Computed values

Be2GeSiAs4 (space group I-4), (001) surface, ending in half a plane of As over BeSi and, on the other side, ending in half a plane of As over BeGe by r2SCAN -> mean surface energy 1.17 J/m², empty surface states below conduction bottom 0.33 eV, mean tensile surface stress averaged over directions 0.9 N/m
SrIr2Ge2 (space group I4/mmm), (101) surface, ending in Ge over Ir by r2SCAN -> outer atoms move out from slab middle (Ge) 0.22 Å
rutile O2Sn (space group P42/mnm), vacancy-vacancy pair (V_O–V_O) by PBE0 (remark: v_O–v_O(+4) may not be converged) -> binding energy (positive if they attract) (v_O(+2) + v_O(+2) → v_O–v_O(+4)) -0.91 eV
low quartz (O2Si), As-on-Si substitution by HSE06 -> emission width at 300 K (hole capture at charge 0) 1.06 eV
α-Al2O3 (space group R-3c), C-Ti pair (C_Al–Ti_Al) by HSE06 -> metastable transition level above valence band (+2/+1) 4.38 eV, metastable transition level below conduction band (+2/+1) 3.72 eV
Mg2HgTe3 (space group Cc), interstitial Mg, in the growth that favours it most by r2SCAN+rVV10 with HSE06 band edges (remark: further charges may be stable) -> formation energy with Fermi level at valence band top (charge +2) -0.78 eV, formation energy with Fermi level at valence band top (charge 0) 2.24 eV
rock salt BaO, F-on-O substitution by DD-RSH-CAM -> transition level above valence band (+1/0) 4.58 eV, transition level below conduction band (+1/0) 0.00 eV
Zr4Co2In5 (space group P2/m), (001) surface, ending in In over In and Zr by r2SCAN -> work function 4.36 eV
CuIn3La3Pd2 (space group P-62m), (10-10) face, outermost layer La, subsurface Pd by r2SCAN -> work function 2.67 eV
orthorhombic CaN2Si, interstitial N, in the growth that favours it most by r2SCAN with HSE06 band edges (remark: further charges may be stable) -> formation energy with Fermi level in mid gap 2.88 eV
zinc blende GeSi (space group F-43m), P-H pair (P_Si–H_i), an ordered alloy by HSE06 (remark: P_Si–H_i(+2) can rearrange into a lower defect; P_Si(+1) can rearrange into a lower defect) -> binding energy (positive if they attract) (Fermi level at the valence band's top) -0.34 eV
Zr0.25Hf0.75Ge2 (space group Cmcm), random alloy by r2SCAN -> mean nearest neighbour distances (Zr–Ge) 2.89 Å, mean nearest neighbour distances (Hf–Ge) 2.88 Å